Calculated properties

* elementary step CH3CH(CH3)NCHCNC(CH2)CH3* + * → CH3CH(CH3)NCHCNC(CH2)CH2* + H* on Ni(111): optB88-vdW//rev-vdW-DF2 (remark: the same calculation in rev-vdW-DF2 missed its lab check) activation barrier from the adsorbed reactant 0.58 eV
* bulk ZnO (P63mc) in which silicon occupies 2.78% of the zinc positions (impurity density 1.2×10²¹ cm⁻³), periodic charge-neutral doping, pristine r2SCAN lattice constants, SOC not included: LAK on r2SCAN geometries (remark: not checked against measurements) dopant scattering potential for electrons (rms matrix element times cell volume, between states 0.60 Å⁻¹ apart and 1.05 eV from the band edge) 35 eV Å³
* In-Ga-Zn oxide (amorphous, 3:1:2 metal atomic ratio), In atom (bonded to 5 O; to 6 O without the defect; 2.51 Å from the defect) at an O vacancy (charge +2; the missing O was bonded to 2 In and 2 Zn; nearest metals Zn at 2.1 Å, In at 2.4 Å, In at 2.5 Å, Zn at 2.5 Å and In at 3.2 Å): r2SCAN (remark: such values missed their lab check, which had only other elements; a learned potential made the glass; the sign means little, as η is near 1) quadrupole coupling C_Q of ¹¹⁵In -242 MHz, field-gradient asymmetry η 0.90
* an O vacancy near the interface of amorphous Al2O3 on amorphous In3GaZn2O8, 0.4 Å into the amorphous In3GaZn2O8 from interface 1, total charge +2, reaction: H in the O vacancy + H on a nearby anion → the vacancy + H2: HSE06 + transition-state theory with a kT/h prefactor (remark: one path at one site in one model; not checked against measurements) log10 of the zero-point-corrected forward rate per second (at 125 °C) 0.5, log10 of the zero-point-corrected forward rate per second (at 400 °C) 5.8, log10 of the zero-point-corrected reverse rate per second (at 125 °C) 6.5, log10 of the zero-point-corrected reverse rate per second (at 400 °C) 9.4
* β-Si3N4(0001) with 6.0 OH and 6.0 NH per nm², reaction O-H* + RuCpEt(CO)2 → O-RuEt(CO)2* + CpH (RuCpEt(CO)2 = dicarbonyl(cyclopentadienyl)(ethyl)ruthenium), 1.50 nm² cell, gas at 10 Pa: transition-state theory on HSE06-D3(BJ)//r2SCAN+rVV10 (remark: r2SCAN+rVV10 missed its lab check on sticking probabilities; the slab has a lower form; with estimated vibrations) log10 of the rate constant of the reaction from the adsorbed state in s⁻¹ (250 °C) -2.7
* hexagonal osmium (Os) (space group P6_3/mmc), structure optimized with r2SCAN: r2SCAN with spin–orbit coupling mean Fermi velocity 7.95 ×10⁵ m/s
* α-cristobalite SiO2(101) surface carrying 4.9 fluorine atoms per nm² on which 1.8 oxygen atoms per nm² have then been exchanged for 2 F apiece, 1.63 nm^2 surface supercell: r2SCAN+rVV10 mean Bader charge (added F bonded to 1 Si) -0.86 e, mean F-Si bond length (added F bonded to 1 Si) 1.573 Å
* H2 adsorbed on Si-terminated tetragonal MoSi2(112) precovered with 12.1 Si per nm², 1.24 nm² cell: r2SCAN+rVV10//rev-vdW-DF2 (remark: the same calculation in rev-vdW-DF2 missed its lab check on clean surfaces) adsorption energy (negative if bound) -0.06 eV, change in adsorption energy from the clean surface (positive if weaker) 0.00 eV
* cubic gold dialuminide (AuAl2) (space group Fm-3m), one C atom captured by the Au monovacancy, C–Al coordination number 6, E_f(V_Au) included, reference states: diamond and elemental Au: PBEsol on rescaled r2SCAN geometries (remark: not checked against measurements) solution energy (without zero-point energy) 3.68 eV
* tungsten silicide (WSi2), [1-10]-oriented step edge on the (110) face, C11b structure, unreconstructed, one layer high, from the vicinal (1 1 -1) surface with terraces 7.8 Å wide, third lowest-energy edge termination in PBEsol at midway chemical potentials, whose least coordinated atom is W with 5 neighbours, with 1 fewer Si atom per period than the crystal and its terraces would have: PBEsol (remark: the same calculation in r2SCAN+rVV10 missed its lab check; the unreconstructed terrace may be unstable against steps) step formation energy per period (chemical potentials midway between the pure elements' limits) 1853 meV, step formation energy per length (chemical potentials midway between the pure elements' limits) 408.9 meV/Å, step formation energy per period (W-rich, at pure W's chemical potential) 1518 meV, step formation energy per period (Si-rich, at pure Si's chemical potential) 2188 meV
* polar orthorhombic (Pca21) Hf0.5Zr0.5O2 with Sc on 6.25% of the cation sites and compensating vacancies on 1.56% of the O sites, (111) film at -2% biaxial strain, one quasi-random Hf15Zr15Sc2O63 cell, single domain, axis 1 the long one and 3 along the polarization as counted from fluorite: r2SCAN (remark: not checked against measurements) elastic constant C11 408 GPa, elastic constant C22 408 GPa, elastic constant C33 406 GPa, elastic constant C23 141 GPa, elastic constant C13 133 GPa, elastic constant C12 172 GPa
* Si(111) capped by a monolayer of H, one on each topmost Si, etch step (*Si)GeH2Cl + HF(g) + H2O(g) → *SiH + GeH2ClF(g) + H2O(g) (HF breaking the last Ge-Si back bond, with H2O as the proton's relay), 1.15 nm^2 surface supercell: RPBE//r2SCAN+rVV10 (remark: r2SCAN+rVV10 missed its lab check on barriers) activation barrier (from the adsorbed state) 1.94 eV, transition-state energy (relative to the separated reactants) 1.59 eV, reverse barrier (from the adsorbed products) 1.80 eV
* non-crystalline In-Zn oxide of metal composition In:Zn = 1:5, O atom (bonded to 1 In and 3 Zn; 3.55 Å from the defect) at interstitial H (charge -1; as H on metal; nearest metals Zn at 1.7 Å, Zn at 1.7 Å, In at 2.7 Å, In at 3.0 Å and Zn at 3.0 Å): HSE06 on r2SCAN geometries (remark: such values missed their lab check; a learned potential made the glass; usually not the lowest form at this charge) quadrupole coupling C_Q of ¹⁷O -2.66 MHz
* bare Rh(111), reaction GeH4 → GeH3* + H* (dissociative adsorption), 0.99 nm² cell: r2SCAN+rVV10 (remark: this method missed its lab check on barriers; no saddle was found; r2SCAN+rVV10's magnetism here may be an artefact) activation barrier (from the start of the path) 0.00 eV
* α-aluminum(III) oxide, Sb replacing Al (SbAl), 1E20 defects/cm3 of charge -2, Sb relaxes away from the ideal site, no phonon scattering by carriers, direction-averaged: r2SCAN + T-matrix and Boltzmann transport (remark: this method missed its lab check on dopants that give free carriers; the defect's scattering is probably a little low; may not be converged in the phonon mesh; the change in the bonds probably reaches beyond the atoms calculated) lattice thermal conductivity at 200 K 35.8 W/(m K), lattice thermal conductivity at 400 K 18.4 W/(m K), lattice thermal conductivity at 600 K 13.2 W/(m K)
* cubic boron nitride (BN) (space group F-43m), undissociated screw dislocation, Burgers vector b = 1/2⟨110⟩, ξ = ⟨110⟩, lowest-energy core configuration among those tried, dipole supercell, d_core–core = 13 Å: dielectric-dependent r2SCAN hybrid on r2SCAN geometries (remark: not checked against measurements) line energy (core and elastic parts) 2.731 eV/Å
* diamond-cubic Ge (space group Fd-3m), B on Ge's site next to P on Ge's site, in its lowest form at each charge: r2SCAN lowest principal value of the elastic dipole (positive if it expands the crystal) (charge 0) -12.7 eV, middle principal value of the elastic dipole (positive if it expands the crystal) (charge 0) -12.1 eV, highest principal value of the elastic dipole (positive if it expands the crystal) (charge 0) -12.1 eV
* interfacial Bi in the Cu(111)/Ta-TaN(0001) coincidence interface (Ta-terminated TaN, WC structure type), one solute per 0.66 nm² of interface, lattice-matched at 4:3 surface cells with a 30° twist, mismatch strain of -0.6% and -0.6% taken up by TaN: PBEsol (remark: the same calculation in r2SCAN missed its lab check; an idealized interface, with no sites tried inside the TaN; the conductor would break within itself first) Rice-Wang change in the work of separation per solute atom (negative if embrittling) (solute on the TaN fracture surface) -3.53 eV
* gas-phase ion-pair formation e⁻ + Zn(dmae)2 → Zn(dmae)⁻ (rearranged) + dmae⁺ (rearranged) + e⁻, dmae: 2-dimethylaminoethoxo: ωB97M-V//ωB97X-D3(BJ) (remark: not checked against measurements) thermochemical threshold energy at 0 K 7.84 eV
* gaseous CF3CHF, name: 1,2,2,2-tetrafluoroethyl radical: PBE0-D3(BJ)//ωB97X-D3(BJ) adiabatic ionization energy 9.70 eV
* splitting of CH3C(O)2CHC(CH3)O* into co-products CH3C(CH)O* and CH3C(O)O* on the (111) face of copper: r2SCAN+rVV10//rev-vdW-DF2 (remark: not checked against measurements) reaction energy (each species adsorbed separately) -0.72 eV
* Pt(CH3)(CO)2(ads) → Pt(CO)2(ads) + CH3(ads) on PtSi(011) with Si termination, axes b < a < c: r2SCAN+rVV10//rev-vdW-DF2 (remark: the same calculation in rev-vdW-DF2 missed its lab check) activation barrier from the adsorbed reactant 0.06 eV
* In-Ga-Zn oxide (amorphous, 3:1:1 metal atomic ratio), O atom (bonded to 2 In and 1 Ga at 1.81 to 2.23 Å), defect-free quenched configuration #3: HSE06 on r2SCAN geometries (remark: such values missed their lab check; a learned potential made the glass) quadrupole coupling C_Q of ¹⁷O 5.17 MHz
* In-Ga-Zn oxide (amorphous, 10:1:1 metal atomic ratio), O atom (neighbours In at 2.06 Å (which has 4 O), In at 2.20 Å (6 O), In at 2.20 Å (6 O), In at 2.42 Å (5 O); 2.83 Å from the defect) at an O vacancy (charge 0; the missing O was bonded to 2 In and 1 Ga; nearest metals Ga at 1.8 Å, In at 2.1 Å, In at 2.6 Å, In at 3.1 Å and In at 3.2 Å), broadening = 1 eV, energy calibrated to expt. ZnO peak: r2SCAN with a full core hole (remark: such values missed their lab check; a learned potential made the glass; it may ionize in a larger cell) onset of the O K-edge absorption (where the cross-section reaches 0.25 Mb) 531.29 eV, centroid of the O K-edge absorption (over 528 to 548 eV) 538.15 eV, peak energy of the O K-edge absorption (1st of 3 peaks) 533.5 eV, peak energy of the O K-edge absorption (2nd of 3 peaks) 539.0 eV, peak energy of the O K-edge absorption (3rd of 3 peaks) 541.8 eV
* hydroxyl-covered monoclinic HfO2(-111) with OH densities of 2.3 nm⁻² (terminal) and 2.3 nm⁻² (bridging), surface O atom (bonded to 2 Hf, and to Hf of the adsorbate; 0.6 Å below the adsorbate-free surface's top heavy atom) beside the adsorbed product of the step O-H* + (O)2Hf(NMe2)2* → (O)3Hf(NMe2)* + HNMe2 (earlier: Hf(NMe2)4 binds at O-H and loses NMe2 as HNMe2, then the grafted group loses NMe2 as HNMe2 to another O-H), adsorbed at an areal density of 0.76/nm²: r2SCAN on r2SCAN+rVV10 geometries (remark: the product may have lower forms) Bader charge of O (ground state) -1.32 e, Bader charge of O (with the core hole, counting its charge) -0.79 e
* a-InGaZnO4 (cooling rate 3 K/ps), O atom (neighbours Ga at 1.89 Å (which has 5 O), Zn at 2.05 Å (4 O), Zn at 2.10 Å (5 O), In at 2.19 Å (4 O)), defect-free quenched configuration #7: r2SCAN ΔSCF (remark: not checked against measurements; a learned potential made the glass) core-level O 1s binding-energy shift (relative to its element's mean in the defect-free film) -0.04 eV
* bixbyite In2O3 (space group Ia-3), Cu on In's site, S6-symmetric In site, neutral, 2 unpaired electrons, 1e20 defects/cm³: r2SCAN + T-matrix and Boltzmann transport (remark: this method missed its lab check; leaves out scattering by the defect's spin or reorientation) lattice thermal conductivity at 200 K 21.7 W/(m K), lattice thermal conductivity at 400 K 9.36 W/(m K), lattice thermal conductivity at 600 K 6.22 W/(m K)
* cubic nickel monoaluminide (NiAl) (space group Pm-3m), Au replacing Al (AuAl), chemical-potential range limited by precipitation of the pure elements or by vacancies forming spontaneously, without other compounds as competing phases: RPBE on r2SCAN geometries (remark: not checked against measurements) solution energy (Ni-rich, Au from bulk Au) 0.04 eV, solution energy (Al-rich, Au from bulk Au) 1.08 eV
* wurtzite AlN with Gd on 8.33% of the cation sites, (0001) film at -1% biaxial strain, one quasi-random Al44Gd4N48 cell: PBEsol (remark: not checked against measurements) static permittivity perpendicular to c (at fixed strain) 8.96, static permittivity along c (at fixed strain) 10.73
* reaction Cu(dmap)* → Cu* + dmap* on Al-terminated θ-CuAl2(001), dmap: 1-dimethylamino-2-propoxide: optB88-vdW//rev-vdW-DF2 (remark: the same calculation in rev-vdW-DF2 missed its lab check; the saddle has no imaginary mode on a rigid slab; the surface itself rearranges) activation barrier from the adsorbed reactant 0.37 eV
* pristine W(110), reaction HfCl4 → HfCl3* + Cl* at a full inhibitor layer of 1,2-ethanedithiol (bound by ethanedithiol → C2H4* + 2 S* + H2; 2.0 per nm²), simulation cell cross-section 1.48 nm²: r2SCAN+rVV10 (remark: not checked against measurements; the inhibitors move aside, over an unknown barrier) reaction energy (from the separated reactants to the adsorbed products) -1.16 eV
* interstitial H in amorphous In-Ga-Zn oxide (In:Ga:Zn = 5:1:3), mean over samples, Fermi level at the conduction band minimum, against ½H2: HSE06 (relaxed in HSE06) (remark: a learned potential made the glass; the activation energy is too high, to judge by measurements) lowest formation energy plus long-range migration barrier (charge +1) 0.06 eV